{"compound": "In2 O7 V2", "space_group": "C2/m, #12", "method": "hybrid DFT (HSE06)", "formation energy [eV per atom]": -2.15}
{"compound": "Fe1 O6 Si2 Zn1", "space_group": "C2/c, #15", "method": "r²SCAN+U", "bulk modulus [GPa]": 96}
{"compound": "Fe2 O9 S2", "space_group": "C2/m, #12", "method": "r²SCAN+U", "theoretical band gap [eV]": 2.80}
{"compound": "Ag1 Ga1 O8 Se2(2-1-16) surface", "space_group": "R-3, #148", "method": "r²SCAN+rVV10", "remark": "perhaps lowered by a distortion", "surface energy [J/m²]": 0.55}
{"compound": "Pt2 Sn1 Tb1", "space_group": "P6_3/mmc, #194", "method": "DFT (r2SCAN)", "remark": "4f moments left out", "magnetic moment [μB per atom]": 0.00}
{"compound": "Ge2 O7 V2", "space_group": "C2/c, #15", "method": "r²SCAN+U", "volume [Å³ per atom]": 12.7}
{"compound": "WMn2B4", "space_group": "Immm", "method": "r²SCAN+DMFT at 600 K with a fixed double counting", "magnetic ions' share of the states at the poorer edge of the gap by DMFT, taken as 0 if there is no gap or a wide band sets it [%]": 0.00}
{"compound": "As2 Ba1 Sb1", "space_group": "C2/m, #12", "method": "HSE06 with spin-orbit coupling", "narrowing of HSE06's band gap by spin-orbit coupling [eV]": 0.00, "band gap by HSE06 without spin-orbit coupling [eV]": 0.00}
{"compound": "CuAu2NbTe4", "space_group": "P-42m", "method": "r²SCAN+rVV10", "density [g/cm³]": 7.76, "energy above competing phases [meV/atom]": -7, "cohesive energy [eV/atom]": 3.85}
{"compound": "As1 Be2 P3 Si2", "space_group": "C2, #5", "method": "diffusion Monte Carlo on cohesion (with LDA's fixed nodes, against r²SCAN)", "correction by diffusion Monte Carlo to the cohesive energy [eV per atom]": -0.08}
{"compound": "Cd3 Se4 Te1 Zn2(100) surface", "space_group": "Imm2, #44", "method": "r²SCAN+rVV10", "ionization energy [eV]": 5.89}
{"compound": "In4 Se8 Sn1", "space_group": "R3m, #160", "method": "r²SCAN+rVV10", "magnetic moment [μB per atom]": 0.00}
{"compound": "Ho4 In1 Se2(131) surface", "space_group": "Cmcm, #63", "method": "r²SCAN+rVV10", "surface energy [J/m²]": 1.10}
{"compound": "RbAg2I3", "space_group": "Cmcm", "method": "DD-r²SCANH with spin-orbit coupling", "theoretical band gap [eV]": 3.97}
{"compound": "I6 Pd1 Se2(001) surface", "space_group": "P-1, #2", "method": "r²SCAN+rVV10", "ionization energy [eV]": 5.69}
{"compound": "O7 Si2 V2", "space_group": "P-1, #2", "method": "r²SCAN+DMFT on the frontier bands at 600 K, paramagnetic", "lasting local moment by DMFT on the frontier bands [μB]": 2}